Relaxed structures from a DFT study of the reaction SbH3(g) → SbH2* + H* (dissociative adsorption) at the two atoms of the upper terrace's last dimer (bare Si and bare Si) on clean Si(001)-2×1 with rebonded SB steps

They can include metastable forms and reference structures, such as a clean host or a free molecule. Learned potentials proposed many of the starting structures, and made any amorphous part.

A slab (H67SbSi204), relaxed in r2SCAN+rVV10 with the first 128 atoms held:
272
Lattice="15.3748 0 0 0 30.7495 0 0 0 25" pbc="T T F"
H 1.922 0.789 6
H 5.766 0.789 6
H 9.609 0.789 6
H 13.453 0.789 6
H 1.922 3.055 6
H 5.766 3.055 6
H 9.609 3.055 6
H 13.453 3.055 6
H 1.922 4.633 6
H 5.766 4.633 6
H 9.609 4.633 6
H 13.453 4.633 6
H 1.922 6.899 6
H 5.766 6.899 6
H 9.609 6.899 6
H 13.453 6.899 6
H 1.922 8.476 6
H 5.766 8.476 6
H 9.609 8.476 6
H 13.453 8.476 6
H 1.922 10.742 6
H 5.766 10.742 6
H 9.609 10.742 6
H 13.453 10.742 6
H 1.922 12.32 6
H 5.766 12.32 6
H 9.609 12.32 6
H 13.453 12.32 6
H 1.922 14.586 6
H 5.766 14.586 6
H 9.609 14.586 6
H 13.453 14.586 6
H 1.922 16.164 6
H 5.766 16.164 6
H 9.609 16.164 6
H 13.453 16.164 6
H 1.922 18.43 6
H 5.766 18.43 6
H 9.609 18.43 6
H 13.453 18.43 6
H 1.922 20.007 6
H 5.766 20.007 6
H 9.609 20.007 6
H 13.453 20.007 6
H 1.922 22.273 6
H 5.766 22.273 6
H 9.609 22.273 6
H 13.453 22.273 6
H 1.922 23.851 6
H 5.766 23.851 6
H 9.609 23.851 6
H 13.453 23.851 6
H 1.922 26.117 6
H 5.766 26.117 6
H 9.609 26.117 6
H 13.453 26.117 6
H 1.922 27.695 6
H 5.766 27.695 6
H 9.609 27.695 6
H 13.453 27.695 6
H 1.922 29.961 6
H 5.766 29.961 6
H 9.609 29.961 6
H 13.453 29.961 6
Si 1.922 1.922 6.968
Si 5.766 1.922 6.968
Si 9.609 1.922 6.968
Si 13.453 1.922 6.968
Si 1.922 5.766 6.968
Si 5.766 5.766 6.968
Si 9.609 5.766 6.968
Si 13.453 5.766 6.968
Si 1.922 9.609 6.968
Si 5.766 9.609 6.968
Si 9.609 9.609 6.968
Si 13.453 9.609 6.968
Si 1.922 13.453 6.968
Si 5.766 13.453 6.968
Si 9.609 13.453 6.968
Si 13.453 13.453 6.968
Si 1.922 17.297 6.968
Si 5.766 17.297 6.968
Si 9.609 17.297 6.968
Si 13.453 17.297 6.968
Si 1.922 21.14 6.968
Si 5.766 21.14 6.968
Si 9.609 21.14 6.968
Si 13.453 21.14 6.968
Si 1.922 24.984 6.968
Si 5.766 24.984 6.968
Si 9.609 24.984 6.968
Si 13.453 24.984 6.968
Si 1.922 28.828 6.968
Si 5.766 28.828 6.968
Si 9.609 28.828 6.968
Si 13.453 28.828 6.968
Si 0 1.922 8.327
Si 3.844 1.922 8.327
Si 7.687 1.922 8.327
Si 11.531 1.922 8.327
Si 0 5.766 8.327
Si 3.844 5.766 8.327
Si 7.687 5.766 8.327
Si 11.531 5.766 8.327
Si 0 9.609 8.327
Si 3.844 9.609 8.327
Si 7.687 9.609 8.327
Si 11.531 9.609 8.327
Si 0 13.453 8.327
Si 3.844 13.453 8.327
Si 7.687 13.453 8.327
Si 11.531 13.453 8.327
Si 0 17.297 8.327
Si 3.844 17.297 8.327
Si 7.687 17.297 8.327
Si 11.531 17.297 8.327
Si 0 21.14 8.327
Si 3.844 21.14 8.327
Si 7.687 21.14 8.327
Si 11.531 21.14 8.327
Si 0 24.984 8.327
Si 3.844 24.984 8.327
Si 7.687 24.984 8.327
Si 11.531 24.984 8.327
Si 0 28.828 8.327
Si 3.844 28.828 8.327
Si 7.687 28.828 8.327
Si 11.531 28.828 8.327
Si -0.001 3.834 9.616
Si 7.687 3.834 9.616
Si 3.842 3.854 9.615
Si 11.53 3.854 9.615
Si 3.881 11.514 9.617
Si 7.682 11.526 9.611
Si 11.565 11.515 9.629
Si 15.372 11.53 9.62
Si 0.012 26.907 9.618
Si 3.891 26.923 9.619
Si 7.7 26.907 9.618
Si 11.577 26.922 9.618
Si 3.85 15.377 9.672
Si 7.656 15.376 9.668
Si 11.555 15.379 9.662
Si 15.346 15.376 9.669
Si 3.873 19.219 9.714
Si 7.659 19.216 9.713
Si 11.565 19.217 9.719
Si 15.343 19.216 9.713
Si 3.85 23.06 9.675
Si 7.651 23.063 9.671
Si 11.537 23.06 9.674
Si 15.338 23.063 9.671
Si 3.839 7.709 9.782
Si 7.687 7.705 9.797
Si 11.532 7.708 9.781
Si 15.369 7.707 9.799
Si 3.84 30.737 9.793
Si 7.685 30.724 9.783
Si 11.528 30.736 9.793
Si 15.372 30.724 9.783
Si 1.921 3.845 10.939
Si 5.764 3.844 10.938
Si 9.609 3.843 10.939
Si 13.451 3.845 10.939
Si 1.944 11.491 10.88
Si 9.61 11.475 10.883
Si 9.61 15.359 10.939
Si 1.954 26.945 10.887
Si 9.641 26.94 10.886
Si 5.792 11.571 10.97
Si 13.48 11.573 10.986
Si 1.908 15.358 10.966
Si 1.919 19.218 11.011
Si 9.609 19.204 11.017
Si 1.903 23.08 10.966
Si 9.589 23.072 10.965
Si 5.803 26.867 10.972
Si 13.49 26.864 10.971
Si 5.749 15.412 11.071
Si 13.444 15.412 11.075
Si 5.746 23.026 11.08
Si 13.432 23.025 11.079
Si 1.922 7.737 11.229
Si 5.757 7.747 11.226
Si 9.616 7.732 11.227
Si 13.441 7.759 11.237
Si 5.768 19.221 11.181
Si 13.458 19.212 11.194
Si 1.911 30.704 11.228
Si 5.768 30.689 11.226
Si 9.599 30.701 11.228
Si 13.455 30.688 11.226
Si 9.631 13.384 12.149
Si 1.921 13.385 12.199
Si 1.926 25.05 12.204
Si 9.614 25.043 12.202
Si 9.613 17.247 12.307
Si 1.903 17.269 12.318
Si 1.9 21.167 12.315
Si 9.589 21.16 12.316
Si 5.731 13.46 12.351
Si 13.404 13.464 12.359
Si 5.733 24.985 12.359
Si 13.423 24.982 12.359
Si 1.812 2.012 12.457
Si 5.865 2.004 12.454
Si 9.5 2.009 12.457
Si 13.554 2.004 12.454
Si 2.028 5.679 12.457
Si 5.655 5.684 12.455
Si 9.718 5.676 12.457
Si 13.342 5.687 12.456
Si 2.003 9.799 12.532
Si 9.723 9.785 12.538
Si 2 28.646 12.537
Si 9.685 28.641 12.537
Si 5.656 9.809 12.552
Si 13.334 9.821 12.578
Si 13.454 17.245 12.571
Si 5.768 17.257 12.55
Si 5.774 21.181 12.56
Si 13.462 21.181 12.56
Si 5.662 28.628 12.554
Si 13.35 28.625 12.551
Si 3.84 2.903 13.192
Si 11.529 2.901 13.193
Si 7.684 4.789 13.187
Si 15.37 4.791 13.188
Si 7.704 10.681 13.3
Si 15.364 10.705 13.344
Si 7.68 27.732 13.349
Si 15.37 27.731 13.343
Si 7.744 13.15 13.516
Si 3.8 12.944 13.609
Si 11.441 13.05 13.596
Si 0.029 13.161 13.564
Si 0.038 25.279 13.573
Si 7.725 25.273 13.57
Si 3.801 25.505 13.616
Si 11.487 25.489 13.614
Si 0.104 17.076 13.837
Si 3.743 17.132 13.804
Si 7.801 17.128 13.796
Si 11.422 17.074 13.82
Si 3.742 21.307 13.797
Si 7.793 21.341 13.838
Si 11.429 21.281 13.799
Si 0.104 21.357 13.838
Si 7.681 2.561 13.9
Si 15.369 2.563 13.901
Si 3.843 5.132 13.908
Si 11.531 5.129 13.908
Si 3.812 10.456 13.981
Si 11.498 10.52 14
Si 3.813 27.996 13.985
Si 11.501 27.984 13.977
Si 2.872 14.95 14.418
Si 2.876 23.492 14.409
Si 10.564 23.471 14.411
Si 2.936 19.221 14.586
Si 10.631 19.181 14.583
Si 0.71 19.215 14.729
Si 8.407 19.22 14.79
Si 8.385 15.022 14.921
Si 10.803 14.977 14.914
Si 0.649 15.008 15.038
Si 0.653 23.426 15.038
Si 8.341 23.413 15.02
H 11.282 15.014 16.328
H 5.821 15.044 16.666
Sb 7.402 15.21 17.32
H 7.507 13.517 17.565

A slab (H67SbSi204), relaxed in r2SCAN+rVV10 with the first 128 atoms held:
272
Lattice="15.3748 0 0 0 30.7495 0 0 0 25" pbc="T T F"
H 1.922 0.789 6
H 5.766 0.789 6
H 9.609 0.789 6
H 13.453 0.789 6
H 1.922 3.055 6
H 5.766 3.055 6
H 9.609 3.055 6
H 13.453 3.055 6
H 1.922 4.633 6
H 5.766 4.633 6
H 9.609 4.633 6
H 13.453 4.633 6
H 1.922 6.899 6
H 5.766 6.899 6
H 9.609 6.899 6
H 13.453 6.899 6
H 1.922 8.476 6
H 5.766 8.476 6
H 9.609 8.476 6
H 13.453 8.476 6
H 1.922 10.742 6
H 5.766 10.742 6
H 9.609 10.742 6
H 13.453 10.742 6
H 1.922 12.32 6
H 5.766 12.32 6
H 9.609 12.32 6
H 13.453 12.32 6
H 1.922 14.586 6
H 5.766 14.586 6
H 9.609 14.586 6
H 13.453 14.586 6
H 1.922 16.164 6
H 5.766 16.164 6
H 9.609 16.164 6
H 13.453 16.164 6
H 1.922 18.43 6
H 5.766 18.43 6
H 9.609 18.43 6
H 13.453 18.43 6
H 1.922 20.007 6
H 5.766 20.007 6
H 9.609 20.007 6
H 13.453 20.007 6
H 1.922 22.273 6
H 5.766 22.273 6
H 9.609 22.273 6
H 13.453 22.273 6
H 1.922 23.851 6
H 5.766 23.851 6
H 9.609 23.851 6
H 13.453 23.851 6
H 1.922 26.117 6
H 5.766 26.117 6
H 9.609 26.117 6
H 13.453 26.117 6
H 1.922 27.695 6
H 5.766 27.695 6
H 9.609 27.695 6
H 13.453 27.695 6
H 1.922 29.961 6
H 5.766 29.961 6
H 9.609 29.961 6
H 13.453 29.961 6
Si 1.922 1.922 6.968
Si 5.766 1.922 6.968
Si 9.609 1.922 6.968
Si 13.453 1.922 6.968
Si 1.922 5.766 6.968
Si 5.766 5.766 6.968
Si 9.609 5.766 6.968
Si 13.453 5.766 6.968
Si 1.922 9.609 6.968
Si 5.766 9.609 6.968
Si 9.609 9.609 6.968
Si 13.453 9.609 6.968
Si 1.922 13.453 6.968
Si 5.766 13.453 6.968
Si 9.609 13.453 6.968
Si 13.453 13.453 6.968
Si 1.922 17.297 6.968
Si 5.766 17.297 6.968
Si 9.609 17.297 6.968
Si 13.453 17.297 6.968
Si 1.922 21.14 6.968
Si 5.766 21.14 6.968
Si 9.609 21.14 6.968
Si 13.453 21.14 6.968
Si 1.922 24.984 6.968
Si 5.766 24.984 6.968
Si 9.609 24.984 6.968
Si 13.453 24.984 6.968
Si 1.922 28.828 6.968
Si 5.766 28.828 6.968
Si 9.609 28.828 6.968
Si 13.453 28.828 6.968
Si 0 1.922 8.327
Si 3.844 1.922 8.327
Si 7.687 1.922 8.327
Si 11.531 1.922 8.327
Si 0 5.766 8.327
Si 3.844 5.766 8.327
Si 7.687 5.766 8.327
Si 11.531 5.766 8.327
Si 0 9.609 8.327
Si 3.844 9.609 8.327
Si 7.687 9.609 8.327
Si 11.531 9.609 8.327
Si 0 13.453 8.327
Si 3.844 13.453 8.327
Si 7.687 13.453 8.327
Si 11.531 13.453 8.327
Si 0 17.297 8.327
Si 3.844 17.297 8.327
Si 7.687 17.297 8.327
Si 11.531 17.297 8.327
Si 0 21.14 8.327
Si 3.844 21.14 8.327
Si 7.687 21.14 8.327
Si 11.531 21.14 8.327
Si 0 24.984 8.327
Si 3.844 24.984 8.327
Si 7.687 24.984 8.327
Si 11.531 24.984 8.327
Si 0 28.828 8.327
Si 3.844 28.828 8.327
Si 7.687 28.828 8.327
Si 11.531 28.828 8.327
Si -0.001 3.834 9.615
Si 7.687 3.834 9.616
Si 3.841 3.854 9.615
Si 11.53 3.854 9.615
Si -0.001 11.53 9.621
Si 3.881 11.514 9.618
Si 7.682 11.526 9.612
Si 11.565 11.515 9.628
Si 0.012 26.907 9.618
Si 3.89 26.923 9.619
Si 7.7 26.907 9.618
Si 11.577 26.923 9.619
Si 3.852 15.377 9.671
Si 7.657 15.375 9.668
Si 11.556 15.379 9.662
Si 15.346 15.376 9.67
Si 3.872 19.219 9.715
Si 7.659 19.216 9.713
Si 11.563 19.217 9.717
Si 15.342 19.216 9.713
Si 3.852 23.06 9.674
Si 7.652 23.063 9.672
Si 11.538 23.059 9.675
Si 15.339 23.062 9.671
Si 3.839 7.71 9.782
Si 7.687 7.706 9.797
Si 11.532 7.709 9.781
Si 15.369 7.707 9.8
Si 3.84 30.736 9.793
Si 7.685 30.724 9.783
Si 11.528 30.736 9.792
Si 15.372 30.724 9.783
Si 1.92 3.845 10.939
Si 5.763 3.844 10.938
Si 9.609 3.843 10.938
Si 13.452 3.845 10.939
Si 1.945 11.491 10.883
Si 9.611 11.474 10.883
Si 9.61 15.358 10.94
Si 1.954 26.946 10.887
Si 9.641 26.94 10.889
Si 5.792 11.57 10.971
Si 13.479 11.572 10.985
Si 1.909 15.358 10.965
Si 1.917 19.217 11.013
Si 9.609 19.204 11.017
Si 1.905 23.08 10.964
Si 9.59 23.071 10.966
Si 5.803 26.865 10.971
Si 13.49 26.866 10.971
Si 5.749 15.411 11.071
Si 13.445 15.414 11.076
Si 5.747 23.027 11.08
Si 13.434 23.024 11.08
Si 1.922 7.739 11.23
Si 5.757 7.749 11.227
Si 9.617 7.734 11.227
Si 13.441 7.76 11.238
Si 5.767 19.221 11.182
Si 13.455 19.211 11.191
Si 1.911 30.702 11.228
Si 5.768 30.687 11.226
Si 9.599 30.7 11.228
Si 13.455 30.687 11.226
Si 9.632 13.384 12.15
Si 1.923 13.386 12.2
Si 1.925 25.05 12.203
Si 9.616 25.042 12.204
Si 9.613 17.247 12.306
Si 1.904 17.265 12.317
Si 1.901 21.17 12.313
Si 9.59 21.159 12.318
Si 5.73 13.459 12.352
Si 13.402 13.464 12.356
Si 5.733 24.984 12.36
Si 13.422 24.983 12.357
Si 1.812 2.01 12.456
Si 5.864 2.002 12.453
Si 9.502 2.008 12.456
Si 13.554 2.002 12.452
Si 2.027 5.679 12.457
Si 5.655 5.685 12.455
Si 9.717 5.678 12.457
Si 13.343 5.688 12.455
Si 2.005 9.8 12.536
Si 9.725 9.786 12.541
Si 5.767 17.255 12.549
Si 1.998 28.644 12.538
Si 9.688 28.642 12.54
Si 5.655 9.809 12.556
Si 13.333 9.822 12.58
Si 13.454 17.248 12.572
Si 5.772 21.182 12.561
Si 13.464 21.177 12.56
Si 5.661 28.625 12.553
Si 13.348 28.626 12.554
Si 3.84 2.902 13.191
Si 11.53 2.9 13.191
Si 7.684 4.792 13.187
Si 15.37 4.787 13.187
Si 7.703 10.678 13.306
Si 15.364 10.704 13.347
Si 7.682 27.733 13.348
Si 15.368 27.732 13.349
Si 7.744 13.146 13.516
Si 3.8 12.937 13.612
Si 11.441 13.048 13.597
Si 0.027 13.163 13.559
Si 0.036 25.277 13.572
Si 7.726 25.274 13.57
Si 3.8 25.505 13.615
Si 11.489 25.493 13.616
Si 0.105 17.097 13.838
Si 3.745 17.123 13.807
Si 7.8 17.121 13.795
Si 11.421 17.077 13.82
Si 0.107 21.335 13.838
Si 3.741 21.314 13.8
Si 7.791 21.344 13.839
Si 11.431 21.282 13.799
Si 7.682 2.563 13.893
Si 15.368 2.558 13.9
Si 3.842 5.13 13.905
Si 11.532 5.128 13.905
Si 3.813 10.449 13.995
Si 11.499 10.517 14.009
Si 3.813 27.996 13.986
Si 11.502 27.991 13.988
Si 2.873 14.944 14.416
Si 2.866 23.495 14.406
Si 10.576 23.472 14.414
Si 2.911 19.219 14.548
Si 10.644 19.184 14.6
Si 0.689 19.217 14.806
Si 8.418 19.218 14.762
Si 8.387 15.016 14.922
Si 10.805 14.977 14.914
Si 0.65 15.017 15.019
Si 0.645 23.416 15.029
Si 8.35 23.415 15.017
H 11.283 15.015 16.328
H 5.829 15.034 16.679
Sb 7.413 15.204 17.324
H 7.525 13.512 17.57

A slab (H67SbSi204), relaxed in r2SCAN+rVV10 with the first 128 atoms held:
272
Lattice="15.3748 0 0 0 30.7495 0 0 0 25" pbc="T T F"
H 1.922 0.789 6
H 5.766 0.789 6
H 9.609 0.789 6
H 13.453 0.789 6
H 1.922 3.055 6
H 5.766 3.055 6
H 9.609 3.055 6
H 13.453 3.055 6
H 1.922 4.633 6
H 5.766 4.633 6
H 9.609 4.633 6
H 13.453 4.633 6
H 1.922 6.899 6
H 5.766 6.899 6
H 9.609 6.899 6
H 13.453 6.899 6
H 1.922 8.476 6
H 5.766 8.476 6
H 9.609 8.476 6
H 13.453 8.476 6
H 1.922 10.742 6
H 5.766 10.742 6
H 9.609 10.742 6
H 13.453 10.742 6
H 1.922 12.32 6
H 5.766 12.32 6
H 9.609 12.32 6
H 13.453 12.32 6
H 1.922 14.586 6
H 5.766 14.586 6
H 9.609 14.586 6
H 13.453 14.586 6
H 1.922 16.164 6
H 5.766 16.164 6
H 9.609 16.164 6
H 13.453 16.164 6
H 1.922 18.43 6
H 5.766 18.43 6
H 9.609 18.43 6
H 13.453 18.43 6
H 1.922 20.007 6
H 5.766 20.007 6
H 9.609 20.007 6
H 13.453 20.007 6
H 1.922 22.273 6
H 5.766 22.273 6
H 9.609 22.273 6
H 13.453 22.273 6
H 1.922 23.851 6
H 5.766 23.851 6
H 9.609 23.851 6
H 13.453 23.851 6
H 1.922 26.117 6
H 5.766 26.117 6
H 9.609 26.117 6
H 13.453 26.117 6
H 1.922 27.695 6
H 5.766 27.695 6
H 9.609 27.695 6
H 13.453 27.695 6
H 1.922 29.961 6
H 5.766 29.961 6
H 9.609 29.961 6
H 13.453 29.961 6
Si 1.922 1.922 6.968
Si 5.766 1.922 6.968
Si 9.609 1.922 6.968
Si 13.453 1.922 6.968
Si 1.922 5.766 6.968
Si 5.766 5.766 6.968
Si 9.609 5.766 6.968
Si 13.453 5.766 6.968
Si 1.922 9.609 6.968
Si 5.766 9.609 6.968
Si 9.609 9.609 6.968
Si 13.453 9.609 6.968
Si 1.922 13.453 6.968
Si 5.766 13.453 6.968
Si 9.609 13.453 6.968
Si 13.453 13.453 6.968
Si 1.922 17.297 6.968
Si 5.766 17.297 6.968
Si 9.609 17.297 6.968
Si 13.453 17.297 6.968
Si 1.922 21.14 6.968
Si 5.766 21.14 6.968
Si 9.609 21.14 6.968
Si 13.453 21.14 6.968
Si 1.922 24.984 6.968
Si 5.766 24.984 6.968
Si 9.609 24.984 6.968
Si 13.453 24.984 6.968
Si 1.922 28.828 6.968
Si 5.766 28.828 6.968
Si 9.609 28.828 6.968
Si 13.453 28.828 6.968
Si 0 1.922 8.327
Si 3.844 1.922 8.327
Si 7.687 1.922 8.327
Si 11.531 1.922 8.327
Si 0 5.766 8.327
Si 3.844 5.766 8.327
Si 7.687 5.766 8.327
Si 11.531 5.766 8.327
Si 0 9.609 8.327
Si 3.844 9.609 8.327
Si 7.687 9.609 8.327
Si 11.531 9.609 8.327
Si 0 13.453 8.327
Si 3.844 13.453 8.327
Si 7.687 13.453 8.327
Si 11.531 13.453 8.327
Si 0 17.297 8.327
Si 3.844 17.297 8.327
Si 7.687 17.297 8.327
Si 11.531 17.297 8.327
Si 0 21.14 8.327
Si 3.844 21.14 8.327
Si 7.687 21.14 8.327
Si 11.531 21.14 8.327
Si 0 24.984 8.327
Si 3.844 24.984 8.327
Si 7.687 24.984 8.327
Si 11.531 24.984 8.327
Si 0 28.828 8.327
Si 3.844 28.828 8.327
Si 7.687 28.828 8.327
Si 11.531 28.828 8.327
Si -0.001 3.834 9.616
Si 7.686 3.833 9.616
Si 3.844 3.854 9.615
Si 11.528 3.854 9.616
Si 0.019 11.529 9.625
Si 3.877 11.516 9.622
Si 7.679 11.527 9.611
Si 11.555 11.52 9.602
Si 0.014 26.908 9.618
Si 3.891 26.923 9.618
Si 7.701 26.907 9.618
Si 11.579 26.923 9.618
Si 3.86 15.374 9.679
Si 7.659 15.374 9.676
Si 11.54 15.375 9.674
Si 15.344 15.374 9.674
Si 3.874 19.218 9.716
Si 7.656 19.218 9.711
Si 11.559 19.218 9.717
Si 15.341 19.218 9.711
Si 3.853 23.061 9.674
Si 7.652 23.063 9.671
Si 11.542 23.061 9.673
Si 15.341 23.063 9.671
Si 0.007 7.704 9.794
Si 3.849 7.712 9.788
Si 7.682 7.702 9.796
Si 11.523 7.71 9.782
Si 3.84 30.736 9.793
Si 7.684 30.724 9.783
Si 11.527 30.736 9.793
Si 15.373 30.724 9.783
Si 1.922 3.843 10.938
Si 5.764 3.846 10.941
Si 9.608 3.84 10.941
Si 13.45 3.843 10.939
Si 1.951 11.498 10.922
Si 9.626 11.454 10.856
Si 13.469 11.578 10.933
Si 1.955 26.945 10.887
Si 9.643 26.944 10.886
Si 5.779 11.552 10.954
Si 9.6 15.34 10.972
Si 1.91 15.354 10.967
Si 1.916 19.219 11.011
Si 9.603 19.214 11.015
Si 1.907 23.08 10.963
Si 9.594 23.079 10.96
Si 5.803 26.868 10.97
Si 13.491 26.868 10.97
Si 5.758 15.396 11.09
Si 13.438 15.414 11.08
Si 5.748 23.027 11.08
Si 13.437 23.028 11.079
Si 1.929 7.736 11.236
Si 9.608 7.725 11.232
Si 13.448 7.733 11.213
Si 5.763 7.769 11.241
Si 5.768 19.219 11.185
Si 13.453 19.22 11.187
Si 1.911 30.702 11.228
Si 5.768 30.688 11.226
Si 9.598 30.7 11.228
Si 13.455 30.687 11.225
Si 9.597 13.345 12.172
Si 1.938 13.4 12.234
Si 1.926 25.049 12.204
Si 9.61 25.048 12.203
Si 13.43 13.445 12.346
Si 1.905 17.266 12.311
Si 9.595 17.254 12.322
Si 1.901 21.171 12.313
Si 9.586 21.172 12.308
Si 5.764 13.425 12.356
Si 5.733 24.986 12.357
Si 13.421 24.987 12.357
Si 1.814 2.011 12.456
Si 5.867 2.002 12.455
Si 9.498 2.005 12.459
Si 13.554 2.001 12.454
Si 2.032 5.675 12.459
Si 5.66 5.692 12.454
Si 9.713 5.672 12.461
Si 13.345 5.681 12.46
Si 5.72 9.848 12.542
Si 9.59 9.8 12.5
Si 13.431 9.818 12.491
Si 1.998 28.645 12.538
Si 9.685 28.642 12.537
Si 2.026 9.781 12.582
Si 5.776 17.254 12.557
Si 13.462 17.258 12.564
Si 5.777 21.182 12.56
Si 13.462 21.185 12.559
Si 5.66 28.627 12.552
Si 13.347 28.627 12.552
Si 3.844 2.902 13.193
Si 11.527 2.897 13.192
Si 0 4.786 13.189
Si 7.681 4.784 13.191
Si 7.679 27.731 13.346
Si 15.367 27.734 13.348
Si 0.038 10.701 13.415
Si 3.83 12.924 13.625
Si 11.475 12.991 13.58
Si 0.034 13.147 13.58
Si 7.744 13.061 13.581
Si 0.036 25.279 13.571
Si 7.722 25.279 13.572
Si 3.801 25.506 13.614
Si 11.489 25.513 13.612
Si 11.503 10.517 13.719
Si 7.681 10.566 13.719
Si 0.109 17.111 13.834
Si 3.746 17.124 13.797
Si 7.791 17.132 13.845
Si 11.434 17.154 13.817
Si 0.107 21.334 13.837
Si 3.744 21.312 13.798
Si 7.796 21.343 13.837
Si 11.428 21.335 13.793
Si 7.681 2.555 13.905
Si 15.37 2.559 13.901
Si 3.849 5.13 13.906
Si 11.53 5.127 13.909
Si 3.866 10.437 13.957
Si 3.813 27.996 13.985
Si 11.499 28 13.986
Si 2.9 14.935 14.404
Si 2.874 23.493 14.406
Si 10.549 23.509 14.402
Si 10.558 15.001 14.458
Si 2.905 19.218 14.542
Si 10.588 19.248 14.542
Si 0.685 19.221 14.824
Si 8.369 19.239 14.845
Si 8.34 15.012 14.91
Si 0.666 15.023 14.993
Si 0.651 23.416 15.021
Si 8.327 23.423 15.041
H 7.709 10.066 15.124
H 11.477 7.994 15.527
Sb 11.742 9.583 16.126
H 10.071 9.79 16.434
